Simulation summary

Within PET-OMat-S (machine-learned potential), ordered Cd₀.₆Zn₀.₄S [R3m] (+2% uniaxial strain along [11-20], other dimensions held) is found to have a strain energy per atom of 2.558 meV atom⁻¹ and a longitudinal stress in uniaxial tension (+) or compression (−) of 1.700 GPa. Within GGA-PBE, Pt10In2CS [Pmmm] (at 1.5 GPa) is found to have an average volume per atom of 15.6 Å^3/atom. NbZrO4 [P-4m2] (+2.4% biaxial strain in the (001) plane) was studied in r2SCAN meta-GGA (remark: doubtful: the average over energy may be far from the value at the Fermi level itself, and can even change the other way), where its D(E) averaged from about 0.2 eV below to about 0.2 eV above E_F equals 0.640 states/eV per atom. LuYIr₆B₄ [P6/mmm] was studied in PET-OMAD-S (machine-learned potential), where its average volume per atom equals 13.1 Å^3/atom.